Simulation summary

With BEEF-vdW, we obtain for a substitutional zirconium impurity at the scandium site (Zr(Sc)) (11-fold site) in Sc₄Pt₂Zn (R3̄m) (sublattice concentration 1/16) a substitution energy of 0.61 eV.
With rVV10, we obtain for a substitutional arsenic impurity at the selenium site (As(Se)) (site 1 of 5) in Hf₂Pt₃Se₅Te₅ (Cm) (sublattice concentration 1/10) (remark: doubtful: it relaxed to a cell whose proportions differ from the given one's by over 8%) a substitution energy of 0.07 eV.
With DFT-r2SCAN, we obtain for the (1 1 0) surface plane of TaPd (P4/mmm) (9.8-Å-thick slab) a surface energy of 2.51 J/m².
Calculations on Fe₂AgS₃ (Cmce) with vdW-DF yield a density of states within about 0.4 eV of the Fermi level of 0.797 states/eV per atom.
With OFR2, we obtain for a neutral Hf-on-Al antisite (site 2 of 2) in Hf2ZrIrAu2Al3 (Amm2) (36-atom cell, from the pure elements) (remark: doubtful: it includes the strain energy of another functional's geometry) a formation energy of 1.02 eV.
With rMS-RPBEl, we obtain for a substitutional selenium impurity at the oxygen site (Se(O)) in a sheet of Ge₂O₃ (sublattice concentration 1/18) (remark: doubtful) an electron affinity of 2.30 eV.
With optB88-vdW, we obtain for Ca3Zn9InGa2 (Fmm2) (remark: doubtful: it includes the strain energy of another functional's geometry) an energy of mixing from CaZn3Ga and CaZn3In in the I4mm structure of -1.803 meV/atom.
With DFT-r2SCAN, we obtain for the (001) surface of ScPdP (Pnma) (7.4 Å film) a surface energy of 1.87 J/m².
Calculations on Sr3Cr2O8 (C2) with DFT-PBEsol yield a bulk modulus of 90 GPa.
With GW (G₀W₀@r2SCAN), we obtain for the (1 0 0) surface plane of Na₂Tl₃Br₅ (C2/m) (12.7-Å-thick slab) a computed band gap of 5.06 eV.
Calculations on ordered Ta₀.₅Nb₀.₅C (I4₁/amd) with PBEsol+SOC yield a density of states within about 0.2 eV of the Fermi level of 0.349 states/eV per atom.
With DFT-r2SCAN, we obtain for SnGe₅Te₆ (Pm) a computed widest gap near the Fermi level of 0.599 eV and a computed gap between filled and empty levels of 0.599 eV.